[DFT-r2SCAN] CaYZnIn (F4̄3m, #216): electrons per atom (filled shells, In 5p) = 3.1, band centre from the Fermi level (filled shells, In 5p) = -1.74 eV
[DFT-r2SCAN] SrZn2Al3 (P6/mmm): permittivity at 633 nm (ε1) = -9.1, permittivity at 633 nm (ε2) = 27
[DFT-r2SCAN] Ca₄Au₅Zn₃ (Pm, #6): volume = 21.4 Å³ per atom
[DFT-r2SCAN] NaBOB (Cmcm, #63): field gradient Vzz (Na) = 1.05 ×10²¹ V/m², field gradient's asymmetry (Na) = 0.45, quadrupole coupling size (Na) = 2.64 MHz, highest NQR line (Na) = 1.36 MHz, field gradient Vzz (B) = -0.49 ×10²¹ V/m², field gradient's asymmetry (B) = 0.19
[DFT-r2SCAN] Sr₆CdZr(BO₃)₆ (R3̄, #148): quadrupole coupling size (B) = 2.62 MHz, highest NQR line (B) = 1.34 MHz
[DFT-r2SCAN] NaAgCu2F8 (I-4): energy above hull = 104 meV/atom, cohesive energy = 3.34 eV/atom, density = 4.59 g/cm³
[DFT-r2SCAN] uranium oxide tetrafluoride (R3m, #160): energy above hull = 27 meV/atom, cohesive energy = 5.43 eV/atom, density = 5.63 g/cm³, formation energy with spin-orbit coupling = -3.487 eV/atom [measured: UOF4 (phase not stated): formation enthalpy = -1924.6 kJ/mol (298.15 K)]
[r2SCAN+rVV10 shifted to the HSE06 gap] C₁₆H₁₂Cl₂O₃ (Cc, #9): refractive index at long wavelengths = 1.79, electronic permittivity = 3.20, refractive index at 589 nm = 1.84, birefringence at long wavelengths = 0.404, birefringence at 589 nm = 0.466, Abbe number = 22
[DFT-r2SCAN] BaPt(AsO₄)₂ (P3̄, #147): electron mass (in the ab plane) = 3.4 m_e, electron mass (along c) = 3.6 m_e
[DFT-r2SCAN] Pd₇AuGa₂ (I4/mmm, #139): plasma frequency = 5.12 eV, rms Fermi velocity = 6.61 ×10⁵ m/s, resistivity times mean free path = 14.0 ×10⁻¹⁶ Ω m², lowest plasma frequency = 4.44 eV, highest plasma frequency = 5.42 eV, resistivity times mean free path along best axis = 12.6 ×10⁻¹⁶ Ω m²
[r2SCAN+rVV10] C₁₈H₂₈N₄O₈ (P1̄, #2): electron density of states mass = 6.3 m_e, effective density of conduction states at 300 K = 4e+20 per cm³, distance to the next conduction band = 0.01 eV, hole mass = 11 m_e, hole density of states mass = 6.8 m_e, effective density of valence states at 300 K = 4.4e+20 per cm³
[DFT-r2SCAN] Mg6Ag5Ga (Cmmm): nearest neighbours (Mg–Ag) = 2.84 Å, nearest neighbours (Mg–Ga) = 2.86 Å
[r2SCAN+rVV10] CsHBrF (Pm): mean electron mass = 0.39 electron masses
[DFT-HSE06] Pb₂HgCrO₆ (P1̄, #2): computed band gap = 2.76 eV
[r2SCAN+U] CaFe₃O₅ (Cmcm, #63): electrons per atom (filled shells, Fe 3d) = 5.8, band centre from the valence band top (filled shells, Fe 3d) = -5.53 eV, electrons per atom (filled shells, O 2p) = 5.2, band centre from the valence band top (filled shells, O 2p) = -3.78 eV
[r2SCAN+U] MgCoTeO₆ (P312, #149): quadrupole coupling size (O) = 7.66 MHz, highest NQR line (O) = 2.21 MHz